Simulation summary

HSE06 (partly with r²SCAN force constants) + T-matrix and Boltzmann transport run on β-gallium oxide, Sr-on-Ga substitution, octahedrally coordinated Ga site, q = -1, defect density 1e20 cm⁻³, without phonon-carrier scattering, orientation-averaged (remark: the same calculation in r2SCAN missed its lab check on dopants that give free carriers; the defect's scattering is probably a little low; probably a little high, from the phonon mesh) finished: reduction of the lattice thermal conductivity at 300 K = 22 %, added thermal resistivity at 300 K = 17 m K/kW
r²SCAN+rVV10 run on OH/H-terminated Ge(100)-(2×1) (one of each per dimer, all OH on one side of the row), etch step (*Ge)2(*GeH)Ge(OH) + HF(g) → (*Ge)(*GeH)GeF(OH) + *GeH (HF breaking the Ge-Ge back bond), reactive Ge, pre-reaction bond lengths O 1.80, Ge 2.44, Ge 2.45, Ge 2.52 Å, 2.44 Å bond broken, 1.28 nm² supercell (remark: its k-points omit Γ, so the gap may be too wide) finished: highest occupied level of the slab (before the step, relative to vacuum) = -5.08 eV, lowest unoccupied level of the slab (before the step, relative to vacuum) = -3.68 eV
r²SCAN run on interstitial Cl in a stack of amorphous HfO2 between Ru(0001) electrodes, 1.8 Å from the electrode's outer plane at interface 1, 10.5×10¹³ per cm² (remark: one site in one model; only its sign was checked against measurements) finished: shift of the electron barrier (positive if the effective work function rises) = 0.04 eV
DD-PBE0 on HSE06 geometries run on GaAs (gallium arsenide), Hf-on-Ga substitution, charge 0, spin 1/2, about D2 symmetry, nucleus: Ga with 4 As at 2.44 to 2.46 Å, 4.07 Å from the atom with the most spin, mean of 4 alike (remark: the isotropic part lacks core polarization) finished: isotropic ⁶⁹Ga hyperfine coupling a = 228 MHz, axial ⁶⁹Ga hyperfine coupling b (A∥ = a + 2b) = 3.62 MHz
PBEsol on HSE06 geometries run on wurtzite GaN (P63mc), Mg on Ga's site next to Mg on Ga's site, charge -1, spin 1/2, about Cs symmetry, nucleus: Ga with 4 N at 1.92 to 1.97 Å, 4.53 Å from the atom with the most spin, mean of 2 alike (remark: the isotropic part lacks core polarization) finished: isotropic ⁶⁹Ga hyperfine coupling a = -14.0 MHz, axial ⁶⁹Ga hyperfine coupling b (A∥ = a + 2b) = 1.34 MHz
GGA-PBEsol run on Sn impurity in a Σ3 [11̄0](112) symmetric tilt boundary of FCC Ir, segregant areal density 1.38 nm^-2 (remark: the same calculation in r2SCAN missed its lab check) finished: segregation energy from its most stable site in bulk Ir (negative if bound) (most stable site) = -0.63 eV
HSE06 on r²SCAN geometries run on AlN (aluminum nitride) (P6₃mc), C interstitial at a threading edge dislocation, Burgers vector 1/3⟨11-20⟩, line along [0001], glide plane (1-100), core structure: 4 ring, one defect per 10.0 Å of line (remark: not checked against measurements) finished: transition level above the bulk valence band (+2/+1, in the bulk) = 2.06 eV, transition level above the bulk valence band (+1/0, in the bulk) = 2.80 eV, transition level above the bulk valence band (0/-1, in the bulk) = 3.63 eV, transition level above the bulk valence band (-1/-2, in the bulk) = 4.20 eV
PBEsol ΔSCF on r²SCAN+rVV10 geometries run on bare Si(100), with buckled dimers (p(2×2)), I atom (bonded to Ti, and to Si of the surface; one of 3 alike) of intact adsorbed TiI4, coverage 0.85 per nm² (remark: not checked against measurements; at best metastable, as a reacted form is lower; less sure, as electrons probably drifted into a level that the hole pulls down) finished: core-level I 3d5/2 binding-energy shift (relative to I bonded to Ti in gaseous titanium tetraiodide) = -1.06 eV
B3LYP-D4/C-PCM run on Si–N bond cleavage in Si(CH₂SiH₃)(OH)₂-NHSiH₃ (SiCN cluster model) by HF with H₃PO₄ in aqueous solution, microsolvated by 3 additional H2O, c(preassociated etchant) = 1 mol/L, associative path (remark: this method missed its lab check; ωB97M-V's Si-N barriers are far below those from measured etch rates) finished: Gibbs energy rise at 25 °C (between the two points that set ωB97M-V's barrier) = 38.2 kJ/mol
rev-vdW-DF2 run on substitutional As on one Si site 0.4 Å below the Si-terminated ZrSi₂(021) surface, c < a < b setting finished: height of As above the clean surface's top atoms = -0.31 Å, displacement of As from the lattice site = 0.10 Å, distance from As to the nearest Si = 2.58 Å, distance from As to the nearest Zr = 2.80 Å, Bader charge of As = -0.77 e, largest displacement of a host atom = 0.05 Å
HSE06 ΔSCF run on bilayer of a-HfO₂ on top of a-InGaZnO₄, Hf atom (bonded to 6 O at 2.00 to 2.37 Å; 2.3 Å from the defect's centre; 3.6 Å into the amorphous HfO2 from the interface) at an O vacancy with added 2 H (charge +4; 5.3 Å into the amorphous HfO2 from the interface) in a stack (remark: atoms' shifts narrowly missed their lab check; one small model of the interface; includes a wider rearrangement of the stack; the passivant doesn't stay bonded at the defect; the frozen core made Hf's shifts 21% too large in test molecules) finished: core-level Hf 4f binding-energy shift (relative to the same atom without the defect) = 0.39 eV
GGA-PBEsol run on RuO₂(110)-supported In_4 cluster (bare support), most stable structure that is 3D or stands on the surface (remark: the slab's magnetism may be an artefact) finished: shortest In-In distance within the cluster = 2.88 Å, shortest distance to a surface O atom = 2.08 Å, net Bader charge on the cluster = 2.16 e, net Hirshfeld spin moment on the cluster = 0.0 μB, adhesion energy against the free cluster frozen in this shape (positive if bound) = 6.82 eV
BEEF-vdW on rescaled rev-vdW-DF2 geometries run on Sc in place of one Cu atom in the top plane of the Cu(111) surface (remark: the same calculation in rev-vdW-DF2 missed its lab check on pure metals) finished: substitution energy (Sc taken from solid Sc, Cu returned to solid Cu) = -0.49 eV, segregation energy (from the like site 4.1 Å deep, negative if this site is favored) = -0.25 eV
r²SCAN + transition-state theory run on O vacancy in amorphous In–Ga–O with a cation ratio In:Ga of 2:1, model 7 (180 atoms/cell) (remark: a learned potential made the glass; not checked against measurements; corrected for the glass's own relaxation) finished: log10 of the diffusivity's Arrhenius prefactor in cm²/s (charge +2, 100 to 400 °C) = -1.1
harmonic transition-state theory on optB88-vdW//rev-vdW-DF2 run on reaction HCl* → Cl* + H* on Si-terminated Mo₃Si(110) precovered with 8.9 Cl per nm², in-plane cell area 1.35 nm² (remark: the same calculation in rev-vdW-DF2 missed its lab check on clean surfaces' barriers; the layer rearranges into a higher form than its reference, and a lower one may exist) finished: log10 of the forward rate constant in s⁻¹ (200 °C) = -2.4, log10 of the forward rate constant in s⁻¹ (300 °C) = -0.1, log10 of the forward rate constant in s⁻¹ (400 °C) = 1.6, log10 of the backward rate constant in s⁻¹ (300 °C, per site at unit coverages) = 4.0, log10 of the reaction probability per collision from the gas (300 °C, if the layer doesn't block it) = -12.4
rev-vdW-DF2 run on SiI₂OCH₃ adsorbed on Si-terminated NbSi₂(101̄2) precovered with 11.7 O per nm², in-plane cell area 1.53 nm² (remark: the surface itself rearranges; the layer rearranges into a lower form than its reference; may include a further rebuilding of the surface) finished: net Bader charge on the adsorbate = -0.37 e, work function change on adsorption = -0.78 eV, highest harmonic wavenumber of the adsorbate = 3078 cm-1